1. cubic Fe8Mn3Si5 (space group Pm-3m, cubic): r2SCAN meta-GGA bulk modulus 236 GPa
2. AgSbSiO5 (space group Pnna): r2SCAN meta-GGA bulk modulus 98 GPa
3. tetragonal Al2BaLa5N2 (space group P4/mmm, tetragonal): r2SCAN meta-GGA bulk modulus 59 GPa
4. orthorhombic Be2CaCu2Si (space group Cmmm, orthorhombic): DFT (PBEsol) bulk modulus 107 GPa
5. cubic CoMg3O4 (space group Pm-3m, cubic): r2SCAN+U+rVV10 bulk modulus 177 GPa
6. orthorhombic AlCdLiTe3 (space group C222_1, orthorhombic): r2SCAN+rVV10 bulk modulus 35 GPa
7. tetragonal Ge2O7Tm2: r2SCAN meta-GGA bulk modulus 159 GPa
8. rhombohedral AlCuF6 (space group R-3, rhombohedral): r2SCAN+rVV10 bulk modulus 64 GPa
9. monoclinic N13O3Zr14 (space group Pm, monoclinic): DFT (PBEsol) bulk modulus 222 GPa
10. chantalite (Al2CaH4O8Si): r2SCAN meta-GGA bulk modulus 103 GPa
11. Ti2CoPd5 (space group Pmmm): r2SCAN meta-GGA bulk modulus 186 GPa
12. orthorhombic CaCoMg14O16 (space group Pmmm, orthorhombic): r2SCAN+U bulk modulus 163 GPa
13. monoclinic O4PtZn2 (space group Cm, monoclinic): r2SCAN meta-GGA bulk modulus 174 GPa
14. rhombohedral Li6MgTe4 (space group R-3m, rhombohedral): r2SCAN+rVV10 bulk modulus 32 GPa
15. Ti3Os2SnO (space group Fd-3m): r2SCAN meta-GGA bulk modulus 219 GPa
16. cubic Al6Co17SiTa2Ti6 (space group Fm-3m, cubic): r2SCAN meta-GGA bulk modulus 197 GPa
17. cubic Os4SiTi3 (space group Im-3m, cubic): r2SCAN meta-GGA bulk modulus 279 GPa
18. tetragonal Si7Te9Zr8 (space group P-4m2, tetragonal): r2SCAN+rVV10 bulk modulus 52 GPa
19. trigonal AlN2Sc (space group P3m1, trigonal): r2SCAN meta-GGA bulk modulus 186 GPa
20. monoclinic Bi4O15TeW2 (space group C2/c, monoclinic): r2SCAN+U bulk modulus 86 GPa
21. Ga2VO4(AsO4) (space group Amm2): r2SCAN meta-GGA bulk modulus 105 GPa
22. monoclinic MoPt2 (space group P2/m, monoclinic): r2SCAN meta-GGA bulk modulus 281 GPa
23. triclinic K9HC13O(OH)8 (space group P-1, triclinic): r2SCAN+rVV10 bulk modulus 38 GPa
24. tetragonal B2BaIr2 (space group I4/mmm, tetragonal): r2SCAN+rVV10 bulk modulus 113 GPa